Computed values

We ran r²SCAN+D4 on a Hg_S^0 center (next to 4 Hg) in CdHg2S3 in I-4m2, No. 119 (supercell size: 30 atoms, reference: pure elements) and found that its energy of formation is 2.4 eV. We ran LDA on a V_Cu^0 center in CuGe in P6_3/mmc, No. 194 (in the germanium-rich limit, using a cell of 32 atoms) (remark: doubtful: it includes the strain energy of another functional's geometry) and found that its energy of formation is 0.9 eV.